Computed values

- Sr2ZnBiAs in P21/m: r2SCAN+rVV10 B_0 34 GPa
- Sc₂OSe₂ in Ibam: r²SCAN C11 140 GPa, C12 77.9 GPa, C13 57.7 GPa, C22 208 GPa, C23 57.1 GPa, C33 158 GPa